When a S-for-P substitution (site 2 of 2) in TiP-type HfP (P63/mmc, #194) (sublattice concentration 1/16) is calculated with DFT (r2SCAN), the lattice parameter along the a axis is 3.665 angstrom, the c is 12.32 angstrom, the mean dopant-site bond length (CN = 6) is 2.576 angstrom and the relative change in volume per atom is -0.264 %.